{"formula": "K₃Zn₂CoF₉", "sg": "P-3m1", "xc": "HSE06", "calculated smallest direct band-gap energy Eg,dir [eV]": 5.09}
{"formula": "WGaAl4", "sg": "P6322", "xc": "r2SCAN", "N(EF) [per eV per atom]": 0.13}
{"formula": "NaPt(SO4)2", "sg": "C2/m", "xc": "r2SCAN", "CBM effective mass [m_0]": 3.70}
{"formula": "Zr₆P₅", "sg": "C2/m", "xc": "r2SCAN", "unscreened Drude plasma energy [eV]": 2.76, "minimum unscreened plasma energy over polarizations [eV]": 2.66, "first (lowest) plasmon energy [eV]": 18.44, "negative of the ratio of the real to the imaginary part of the permittivity at 633 nm": 0.26, "solar energy absorption of an opaque layer [%]": 43, "luminous transmittance of a 10 nm thick film [%]": 29}
{"formula": "CaCo₄Sn₁₂", "sg": "Im-3", "xc": "r2SCAN", "closest Co–Sn contact distance [angstrom]": 2.53, "closest Ca–Sn contact distance [angstrom]": 3.42}
{"formula": "MgZn₄Ga₅", "sg": "C2/m", "xc": "r2SCAN", "principal component of the electric field gradient at the magnesium site [×10²¹ V/m²]": 1.14, "magnesium electric field gradient (EFG) asymmetry parameter": 0.20, "size of the Mg NMR quadrupolar coupling CQ [MHz]": 5.46, "highest ν_NQR(Mg) [MHz]": 1.63}
{"formula": "CuCrP2Se6", "sg": "C2", "xc": "r2SCAN+rVV10", "hole mass along an axis tilted 6° from [101] [m_0]": 0.89, "hole effective mass along [010] [m_0]": 0.99, "hole mass along an axis tilted 13° from [10−1] [m_0]": 2.7}
{"formula": "ScHfCoRh", "sg": "F-43m", "xc": "r2SCAN", "K0 [GPa]": 149}
{"formula": "La₃Ni₂P₂N₃", "sg": "I4/mmm", "xc": "r2SCAN", "spectral reflectance R(λ) at 450 nm [%]": 32, "spectral reflectance R(λ) at 550 nm [%]": 30, "spectral reflectance R(λ) at 633 nm [%]": 30, "spectral reflectance R(λ) at 650 nm [%]": 28}
{"formula": "AgCu₃Se₂", "sg": "C2/m", "xc": "r2SCAN", "volume-normalised absorption cross-section of a small spherical particle in water over 400–700 nm [μm²/μm³]": 13, "volume-normalised absorption cross-section of a small spherical particle in water over 700–1350 nm [μm²/μm³]": 2.9}
{"formula": "CuGaZrTe₃", "sg": "P2₁/m", "xc": "HSE06", "calculated smallest direct band-gap energy Eg,dir [eV]": 0.30, "calculated fundamental gap including spin–orbit effects [eV]": 0.16, "calculated lowest direct bandgap including spin-orbit interaction [eV]": 0.26}
{"formula": "SrAgF4", "sg": "I41/a", "xc": "r2SCAN", "silver 4d occupation number per atom": 9.3, "centroid of the occupied Ag 4d PDOS (E_VBM = 0) [eV]": -2.34, "fluorine 2p occupation number per atom": 5.7, "centroid of the occupied F 2p PDOS (E_VBM = 0) [eV]": -2.58}
{"formula": "BaBe₁₃", "sg": "Fm-3c", "xc": "r2SCAN", "interband ε2 at 3 eV": 14, "interband ε2 at 5 eV": 8.7}
{"formula": "Sc₃Mg₁₃", "sg": "Amm2", "xc": "r2SCAN", "interband ε2 at 3 eV": 9.6, "interband ε2 at 5 eV": 2.4}
{"formula": "Ir₂In₂Ga", "sg": "Immm", "xc": "r2SCAN", "iridium 5d occupation number per atom": 8.1, "normalized first moment of the occupied Ir 5d projected density of states about EF [eV]": -2.90, "indium 5s occupation number per atom": 1.0, "normalized first moment of the occupied In 5s projected density of states about EF [eV]": -6.15, "indium 5p occupation number per atom": 2.0, "normalized first moment of the occupied In 5p projected density of states about EF [eV]": -4.00}
{"formula": "C₆H₈CoO₄", "sg": "P2/c", "xc": "r2SCAN+rVV10", "antiferromagnetic transition temperature [K]": 8.7, "mean-field ordering temperature [K]": 23, "Curie–Weiss temperature [K]": -23, "energy width of the spin-wave spectrum [meV]": 3.9, "spin-wave velocity along the fastest direction [km/s]": 2.3}